Simulation summary

trigonal TaMoTe₂S₂ (space group P3̄m1) by optB86b-vdW -> magnetization M 0.00 Bohr magnetons per atom
rhombohedral bismuth selenide (Bi₁₀Se₃) (space group R3̄m) by r2SCAN+D4 -> magnetization M 0.00 Bohr magnetons per atom
rhombohedral Y-Pt compound Y₃Pt₄ (space group R3̄) by r²SCAN -> magnetization M 0.00 Bohr magnetons per atom
LaZn3AlTi3O12 (space group R-3) by r²SCAN -> magnetization M 0.00 Bohr magnetons per atom
tetragonal magnesium mercury selenide (Mg₃HgSe₄) (space group I4̄2m) by r2SCAN+rVV10 -> magnetization M 0.00 Bohr magnetons per atom
orthorhombic Zr₃Cu₃GeSi₂ (space group Fmmm) by r²SCAN -> magnetization M 0.00 Bohr magnetons per atom
NaFeAs2O7 (space group P-1) by r2SCAN+U -> magnetization M 0.00 Bohr magnetons per atom
Rb4ZnTe5 (space group C2/c) by r2SCAN+rVV10 -> magnetization M 0.00 Bohr magnetons per atom
trigonal CuGe₁₀SbTe₁₂ (space group P3̄m1) by r2SCAN+D4 -> magnetization M 0.00 Bohr magnetons per atom
trigonal CaMg₂B₃₀C₆N₂₄ (space group P3̄) by r²SCAN -> magnetization M 0.00 Bohr magnetons per atom
SrZn4Se5 (space group P213) by r²SCAN -> magnetization M 0.00 Bohr magnetons per atom
cadmium telluride (CdTe) by HSE -> magnetization M 0.00 Bohr magnetons per atom
trigonal Cs₃Ta₂As₄O₁₂Cl (space group P3̄) by r²SCAN -> magnetization M 0.00 Bohr magnetons per atom
triclinic gallium niobium oxide (GaNb₇O₁₂) (space group P1̄) by r²SCAN -> magnetization M 0.00 Bohr magnetons per atom
ordered chalcopyrite zinc tin phosphide by r²SCAN -> magnetization M 0.00 Bohr magnetons per atom
cubic yttrium iridium boride (YIr₃B) (space group Pm3̄m) by r²SCAN -> magnetization M 0.00 Bohr magnetons per atom
monoclinic lanthanum zinc oxide (La₄Zn₃O₉) (space group Cc) by r2SCAN+U -> magnetization M 0.00 Bohr magnetons per atom
Ba2Sr2HfZr3O12 (space group P21) by r²SCAN -> magnetization M 0.00 Bohr magnetons per atom
rhombohedral potassium copper phosphide (K₃Cu₃P₂) (space group R3̄m) by r²SCAN -> magnetization M 0.00 Bohr magnetons per atom
orthorhombic zirconium tantalum oxide (ZrTa₂O₇) (space group Pnna) by r²SCAN -> magnetization M 0.00 Bohr magnetons per atom
trigonal K-Ca-La-Eu compound KCa₂La₅Eu₄ (space group P3̄m1) by r2SCAN+rVV10 -> magnetization M 2.70 Bohr magnetons per atom
tetragonal barium strontium titanium oxide (BaSr₂Ti₂O₇) (space group I4/mmm) by r²SCAN -> magnetization M 0.00 Bohr magnetons per atom
InCrNbO7 (space group P-3) by r2SCAN+rVV10 -> magnetization M 0.00 Bohr magnetons per atom
orthorhombic lithium beryllium oxide (Li₂BeO₂) (space group Ibam) by r²SCAN -> magnetization M 0.00 Bohr magnetons per atom
tetragonal strontium gallium niobium oxide (Sr₂GaNbO₆) (space group I4/m) by r²SCAN -> magnetization M 0.00 Bohr magnetons per atom
tetragonal mercury cadmium zinc sulfide (Hg₅CdZn₂S₈) (space group P4̄2m) by r²SCAN -> magnetization M 0.00 Bohr magnetons per atom
orthorhombic actinium zirconium nitride (AcZr₂N₃) (space group Immm) by r²SCAN -> magnetization M 0.00 Bohr magnetons per atom
CsNa2SrPd6B2 (space group P6/mmm) by r²SCAN -> magnetization M 0.00 Bohr magnetons per atom
orthorhombic La-Ni-Al compound LaNi₂Al₃ (space group Cmcm) by r²SCAN -> magnetization M 0.00 Bohr magnetons per atom
hexagonal tungsten ruthenium platinum carbide (W₉Ru₂PtC₈) (space group P6̄m2) by r²SCAN -> magnetization M 0.00 Bohr magnetons per atom
rhombohedral ZnSbO₃Cl (space group R3̄) by r2SCAN+rVV10 -> magnetization M 0.00 Bohr magnetons per atom
orthorhombic LiNi₄Zn₄GaGe₂ (space group Imma) by r2SCAN+rVV10 -> magnetization M 0.00 Bohr magnetons per atom